clean β-Ga2O3(010) slab, surface Ga atom (bonded to 5 O; 1.8 Å below the adsorbate-free surface's top heavy atom) beside reacted SiH2Cl2 (split into SiH2 (on O) and 2 × Cl (on Ga)), at a coverage of 0.73/nm² by r²SCAN+rVV10 (remark: the surface is metastable, as it has a lower form; other products may be lower) → min. Ga-O bond distance 1.84 Å, longest Ga–O bond length 2.04 Å